Computed values

MACE-MPA-0 (machine-learned potential) gives La2PtAlSi2 [#44] a lowest optical phonon frequency at Γ (imaginary shown as negative) of 75.74 cm-1.

r2SCAN+rVV10 gives In2AuSb3 [#44] a density of states N(E) averaged over approximately E_F ± 0.2 eV of 0.409 states/eV per atom.

LDA predicts that a sheet of Ga2TeSe (remark: doubtful: it includes the strain energy of another functional's geometry) has an E_mix (reference: GaSe and GaTe sheets of the same type) of 8.927 meV per atom.

HSE06@PBE gives a neutral Sb-on-P antisite in Al4PAsSb2 [P1] (32-atom cell) a calculated occupied-unoccupied gap of 1.288 eV.